First-principles data

Co8Mn7CrS16 (space group P2)
functional: r²SCAN
largest local moment: 4.06 Bohr magnetons
magnetisation μ_0M: 0.28 T
magnetic energy difference ΔE = E_other − E_FM (lowest-energy other order): -232 meV per magnetic atom

Mg9Zn8Mn8O25 (space group I4/mmm), ion: H, by: interstitial, directions: 3
functional: r2SCAN (on a learned potential's structures, which DFT didn't relax again where its forces were small, with any size correction from that potential's own relaxations)
E_m (H_i, 3D): 0.57 eV